First-principles data

reaction Mo(PhEt)2* + O* → Mo(cyclo[C(CHCH3)CHCHCHCHCH])(PhEt)* + OH* on Mo(110) precovered with 9.1 O per nm², 1.75 nm² cell, PhEt: ethylbenzene; harmonic transition-state theory on rev-vdW-DF2 (remark: this method missed its lab check on clean surfaces' barriers; includes a transfer of charge that depends on the cell, and is probably overstated; may be too fast, as any rise to the separated fragments isn't counted); lg(k_f/s⁻¹) at 200 °C, site-normalised, unit coverages: -7.2; lg(k_f/s⁻¹) at 300 °C, site-normalised, unit coverages: -3.8; lg(k_f/s⁻¹) at 400 °C, site-normalised, unit coverages: -1.4
reaction Hhfac* → hfac* + H* on Al-terminated θ-CuAl2(001), Hhfac: hexafluoroacetylacetone (enol), hfac: hexafluoroacetylacetonate; harmonic transition-state theory on r2SCAN+rVV10//rev-vdW-DF2 (remark: the same calculation in rev-vdW-DF2 missed its lab check on barriers); log10 k_f(200 °C) in s⁻¹: 7.3; log10 k_f(300 °C) in s⁻¹: 8.4; log10 k_f(400 °C) in s⁻¹: 9.1; log10 of the reactive sticking probability at 300 °C: 0.0
H-transfer step from adsorbed COH to the Ir(211) surface, COH* → CO* + H*; harmonic transition-state theory on rev-vdW-DF2 (remark: this method missed its lab check on barriers); log10 k_f(200 °C) in s⁻¹: 10.1; log10 k_f(300 °C) in s⁻¹: 10.6; log10 k_f(400 °C) in s⁻¹: 10.9; log10 of the reverse reaction rate per site in s⁻¹ at unit coverages and 300 °C: -1.1
formation of MoO₂N* and HCl* from MoO₂(HCl)N* on the Mo/N-terminated (001) facet of β-phase Mo₂N; harmonic transition-state theory on RPBE//rev-vdW-DF2 (remark: only an estimate, as no saddle converged; further bonds break past the saddle); log10 k_f(200 °C) in s⁻¹: 12.2; log10 k_f(300 °C) in s⁻¹: 12.4; log10 k_f(400 °C) in s⁻¹: 12.5; log10 of the reverse reaction rate per site in s⁻¹ at unit coverages and 300 °C: 13.1